Calculated properties

PtAg2Au2 [#10], superlattice, 1/1 stacking | PET-OMat-S (machine-learned potential) | volume 17.2 Å³/atom
ordered Hf0.5Zr0.5N [#12] | DFT (PBE) | volume 11.9 Å³/atom
Al3Ga3P4As2 [#8], superlattice, 2/2 stacking | PBE0@PBE | calculated energy band gap 2.72 eV
ZrS2, ultrathin sheet, 2L, parallel orientation, S eclipsing S | DFT-LDA | bilayer E_bind per unit area 0.110 J/m2
AlGaNP [Pm], 1 + 1 superlattice | PET-MAD-S 1.6 (machine-learned potential) | E_form -0.56 eV per atom
Co2PdPtNi2 [#156], superlattice, 1/1 stacking | DFT (PBEsol) | density 12.23 g/cc | average distance from each atom to its closest neighbor 2.475 angstrom | lattice constant a 2.605 angstrom | c-axis lattice parameter 12.40 angstrom | mean nearest-neighbour (NN) distance of platinum for a coordination number of 12 2.624 angstrom | mean nearest-neighbour (NN) distance of palladium for a coordination number of 12 2.613 angstrom
InBAl2Sb2AsP [#25], superlattice, 1/1 stacking | MACE-MPA-0 (machine-learned potential) | bulk modulus 63 GPa
cubic perovskite LaAlO3 | DFT (PBE) (remark: doubtful: it includes the strain energy of another functional's geometry) | E_form -3.26 eV per atom; vs expt.: LaAlO3 (perovskite, R-3c): formation enthalpy = -1801.6 kJ/mol (298 K)
TaMoSe2S2 [#187], superlattice, 2/2 stacking | optB88-vdW (remark: doubtful: it includes the strain energy of another functional's geometry) | E_form -0.88 eV per atom
AuCuPd [#10], superlattice, 1/1 stacking | DFT (PBEsol) | mean nearest-neighbour (NN) distance of palladium for a coordination number of 12 2.750 angstrom | mean nearest-neighbour (NN) distance of copper for a coordination number of 12 2.735 angstrom
HfSSe, ultrathin sheet, bilayer, 180° twist, S on top of S | DFT (PBEsol) (remark: doubtful) | EA 5.19 eV
CuNi2Ge2 [#51] | SevenNet-l3i5 (machine-learned potential) | volume 13.2 Å³/atom